r2SCAN gives a neutral vacancy on the Cd sublattice in Al₂CdS₃Se in P1 (35-atom cell, from the pure elements) a formation enthalpy of 4.24 eV. MS0 predicts that a neutral vacancy on the Ta sublattice in ordered Ta₀.₅Nb₀.₅Ru₃ in I4/mmm (32-atom cell, from the pure elements) (remark: doubtful: it includes the strain energy of another functional's geometry) has a formation enthalpy of 5.13 eV. r2SCAN+rVV10 gives a neutral vacancy on the Br sublattice (site 2 of 2) in manganous bromide (MnBr₂) in P6₃mc (24-atom cell, Br-rich) a formation enthalpy of 4.00 eV. PBEsol predicts that the neutral Ag self-interstitial in Ag-Ga-Sn compound Ag₄GaSn in C2/m (24-atom cell, from the pure elements) has a formation enthalpy of 0.97 eV. r2SCAN predicts that a neutral vacancy on the Zn sublattice in strontium zinc oxide (Sr₂ZnO₃) in Immm (30-atom cell, from the pure elements) has a formation enthalpy of 3.60 eV. PET-MAD-S 1.6 (machine-learned potential) gives a neutral vacancy on the La sublattice in lanthanum rhodium silicide (LaRhSi₂) in P2₁/m (32-atom cell, from the pure elements) a formation enthalpy of 3.83 eV. r2SCAN-L gives a neutral Yb antisite on the Ir site in C15 Ir₂Yb (24-atom cell, Ir-rich) (remark: doubtful: it includes the strain energy of another functional's geometry) a formation enthalpy of 3.20 eV. r2SCAN gives a neutral Au antisite on the Sc site in Sc-Ni-Au compound ScNi₂Au in P4/mmm (32-atom cell, from the pure elements) a formation enthalpy of 2.14 eV. PET-OMat-S+D3(BJ) (machine-learned potential) predicts that a neutral Hf vacancy (site 1 of 3) in Hf3TiS2Se6 in P3m1 (48-atom cell, from the pure elements) has a formation enthalpy of 6.84 eV. r2SCAN gives a neutral W antisite on the vanadium site in vanadium tungsten silicide (V₂WSi₆) in C222 (36-atom cell, from the pure elements) a formation enthalpy of 0.60 eV. PBEsol predicts that a neutral vacancy on the P sublattice (site 1 of 3) in AlGa₆P₃As₄ in Cm (42-atom cell, from the pure elements) has a formation enthalpy of 3.22 eV. MACE-MPA-0 (machine-learned potential) gives a neutral Y antisite on the Pt site (next to 8 Pt and 4 Y) in Y-Cr-Pt compound YCrPt₆ in P4/mmm (32-atom cell, from the pure elements) a formation enthalpy of 0.87 eV. PBEsol gives a neutral Sb vacancy in SrPt5Sb in P-1 (42-atom cell, from the pure elements) a formation enthalpy of 3.24 eV. LDA gives a neutral P vacancy (site 2 of 4) in In2Ga3P4Sb in P1 (30-atom cell, from the pure elements) (remark: doubtful: it includes the strain energy of another functional's geometry) a formation enthalpy of 2.98 eV. HSE06 predicts that a neutral Ni vacancy (site 2 of 3) in YHf2Ni9 in C2/m (36-atom cell, from the pure elements) (remark: doubtful: it includes the strain energy of another functional's geometry) has a formation enthalpy of 0.81 eV. HSE06 gives a neutral vacancy on the Pd sublattice in thallium palladium fluoride (TlPdF₃) in Pm-3m (40-atom cell, from the pure elements) (remark: doubtful: it includes the strain energy of another functional's geometry) a formation enthalpy of -2.18 eV. LDA gives the neutral Ga self-interstitial in ordered Sc₀.₂₅Ga₀.₁₂₅Al₀.₆₂₅N in Cm (32-atom cell, from the pure elements) (remark: doubtful: it includes the strain energy of another functional's geometry) a formation enthalpy of 6.88 eV. HSE06 gives a neutral vacancy on the Ru sublattice in titanium ruthenium oxide (TiRuO₃) in R-3 (40-atom cell, from the pure elements) (remark: doubtful: it includes the strain energy of another functional's geometry) a formation enthalpy of -0.10 eV. r2SCAN+rVV10 gives a neutral vacancy on the Zn sublattice (next to 4 Al, 4 Ta and 4 Zn) in Ta-Zn-Al compound Ta₂Zn₃Al₃ in Pmmm (32-atom cell, from the pure elements) (remark: doubtful: it includes the strain energy of another functional's geometry) a formation enthalpy of 1.43 eV. SG4 predicts that a neutral vacancy on the vanadium sublattice (6-fold site) in V-W compound V₁₁W₂ in R-3m (52-atom cell, W-rich) (remark: doubtful: it includes the strain energy of another functional's geometry) has a formation enthalpy of 2.55 eV. BEEF-vdW gives a neutral vacancy on the Sc sublattice (14-fold site) in Sc-Ir-Cu-Zn compound Sc₄IrCu₂Zn in R-3m (32-atom cell, from the pure elements) (remark: doubtful: it includes the strain energy of another functional's geometry) a formation enthalpy of 2.50 eV. PBEsol gives a neutral Ga antisite on the B site in ordered In₀.₅Ga₀.₅BN₂ in I-42m (72-atom cell, from the pure elements) (remark: doubtful: the cell isn't fully relaxed) a formation enthalpy of -0.20 eV. r2SCAN+D3(BJ)-ATM gives a neutral vacancy on the O sublattice (4-fold site) in vanadium tungsten oxide (V₆WO₁₂) in R-3 (38-atom cell, from the pure elements) a formation enthalpy of 5.19 eV. PBEsol predicts that a neutral vacancy on the Se sublattice (site 1 of 5) in Pb₇SSe₅Te in Cm (42-atom cell, from the pure elements) has a formation enthalpy of 2.19 eV. r2SCAN gives a neutral vacancy on the C sublattice (next to 6 Ti) in ordered Hf₀.₅Ti₁.₅C in P-3m1 (36-atom cell, from the pure elements) a formation enthalpy of 3.00 eV. SevenNet-0 (machine-learned potential) predicts that a neutral Al-on-Sb antisite (site 2 of 2) in Al4PAsSb2 in R3m (32-atom cell, from the pure elements) has a formation enthalpy of 1.38 eV. r2SCAN gives a neutral Ti-on-Ir antisite in Ti2IrRh9 in P4/mmm (48-atom cell, from the pure elements) (remark: doubtful) a formation enthalpy of -2.81 eV. HSE06 gives a neutral Te antisite on the Pd site in PdLi₂TeO₆ in R3 (40-atom cell, from the pure elements) a formation enthalpy of -0.06 eV. PBEsol predicts that a neutral Mn antisite on the Al site in Mn-Au-Al compound MnAu₅Al in P4/mmm (28-atom cell, from the pure elements) has a formation enthalpy of 1.47 eV. N12 gives a neutral Au antisite on the In site in Pd-Au-Cu-In compound PdAu₃Cu₂In₃ in P-62m (27-atom cell, from the pure elements) (remark: doubtful: it includes the strain energy of another functional's geometry) a formation enthalpy of 0.16 eV. PBEsol gives a neutral In antisite on the P site (site 1 of 5) in ordered InP₀.₆₂₅As₀.₃₇₅ in P3m1 (48-atom cell, from the pure elements) a formation enthalpy of 2.36 eV. PBEsol predicts that a neutral vacancy on the O sublattice (site 4 of 5) in calcium vanadium manganese oxide (Ca₂VMnO₇) in Cm (33-atom cell, from the pure elements) has a formation enthalpy of 2.55 eV.